At the PBEsol level, rhombohedral Al2 Ga1 In1 O6 in #146 shows a minimum optical phonon frequency ω_min at the Γ point (imaginary modes negative) of 157.4 cm-1, a mean electronic dielectric constant ε_∞ of 3.954, an orientationally averaged refractive index in the long-wavelength limit of 1.988 and a n_e − n_o of -0.006.
According to PBE, CsCl-type LaMg (+1% biaxial strain in the (110) plane) has a minimum optical phonon frequency ω_min at the Γ point (imaginary modes negative) of 184.6 cm-1.
According to SevenNet-l3i5 (machine-learned potential), cubic F1 Na1 O3 in #198 has a minimum optical phonon frequency ω_min at the Γ point (imaginary modes negative) of -78.22 cm-1.
At the SevenNet-l3i5 (machine-learned potential) level, monoclinic Cd1 O8 W2 Zn1 in #3 shows a minimum optical phonon frequency ω_min at the Γ point (imaginary modes negative) of 74.28 cm-1.
At the MACE-MPA-0 (machine-learned potential) level, Fe3Co2Mn7 in P-4m2 shows a minimum optical phonon frequency ω_min at the Γ point (imaginary modes negative) of 76.98 cm-1.
According to PET-OMat-S (machine-learned potential), rhombohedral F12 K4 Mn1 Pt1 in #166 has a minimum optical phonon frequency ω_min at the Γ point (imaginary modes negative) of -35.42 cm-1.
According to GFN1-xTB (tight binding), PdNi3Si4 in Pm (remark: doubtful: it relaxed to a cell whose proportions differ from the given one's by over 8%) has a minimum optical phonon frequency ω_min at the Γ point (imaginary modes negative) of 70.45 cm-1.
At the r2SCAN+D3(BJ) level, orthorhombic SiSe2 in Ibam (+1.5% biaxial strain in the (100) plane) shows a minimum optical phonon frequency ω_min at the Γ point (imaginary modes negative) of 51.41 cm-1.
At the PET-MAD-S 1.6 (machine-learned potential) level, rhombohedral C1 Hf1 Nb1 Si1 in #160 shows a minimum optical phonon frequency ω_min at the Γ point (imaginary modes negative) of 144.7 cm-1.
According to r2SCAN, Cs2PdCl4 in P4/mmm (on the lattice of Tl2PdCl4) has a minimum optical phonon frequency ω_min at the Γ point (imaginary modes negative) of 71.27 cm-1.
At the PET-OMAD-S (machine-learned potential) level, monoclinic Cd2 Pd1 Pt1 in #12 shows a minimum optical phonon frequency ω_min at the Γ point (imaginary modes negative) of 89.03 cm-1.
At the PET-OMAD-S (machine-learned potential) level, Al1 N1 (on the lattice of GaN) shows a minimum optical phonon frequency ω_min at the Γ point (imaginary modes negative) of 229.5 cm-1.